Calculated properties

We ran r²SCAN on Cu in an interstitial position in Li3Zn4SbS8 (P-4) and found that its change in the cell's net magnetic moment due to a single copper interstitial is 0.00 μB.
We ran r²SCAN+rVV10 on HgZnBr4 (I-4) and found that its crystal density is 5.28 g/cm³, its energy relative to competing phases is 23 meV/atom and its cohesive energy E_c is 2.12 eV atom⁻¹.
When anorpiment (As2S3) (P-1) is calculated with a fit to the RPA's screening (on r²SCAN's bands), the screening parameter is 1.22 Å⁻¹.
We ran r²SCAN+rVV10 on Mg2SnSe2I2 (R-3m) and found that its net spin moment is 0.00 μ_B/atom.
When a (12-2)-oriented Mg11HfBeSi11As24 surface (P1) is calculated with r²SCAN, the surface energy σ is 0.75 J/m2.
We ran r²SCAN on MoIrPt7 (Fmm2) and found that its bulk modulus is 280 GPa.
We ran r²SCAN+rVV10 on La9Rh2Te7 (Immm) and found that its net spin moment is 0.00 μ_B/atom.
We ran r²SCAN on LuPt7 (Fm-3m) and found that its net spin moment is 0.00 μ_B/atom.
When HfZrC2 (R-3m) (face: (0 0 1)) is calculated with r²SCAN, the E_surf of the energetically most favourable (001) termination is 2.75 J/m2 and the work function of the most stable (001) termination is 4.65 eV.
We ran rev-vdW-DF2 on ScSe3 (P4/ncc) and found that its interlayer sliding barrier is 0.13 meV Å⁻² and its interlayer sliding barrier (at the harder gap if there are two) is 0.13 meV Å⁻².
When Pd2Cd3 (Immm) is calculated with r²SCAN+rVV10, the elastic shear modulus is 28 GPa and the Young's modulus E is 77 GPa.
We ran r²SCAN+rVV10 on Rb2Hg2PdI8 (C2/m) and found that its net spin moment is 0.00 μ_B/atom.